First-principles data

formula & space group & system & method & D(E) averaged from about 0.2 eV below to about 0.2 eV above E_F [states/eV per atom] & spin polarization near E_F [%] & maximum site-projected spin moment [μB] \\
\hline
Co3 Fe1 Sc2 & R-3m & +1.6% (0001) biaxial strain & WC & 1.120 & -19.67 & 1.998 \\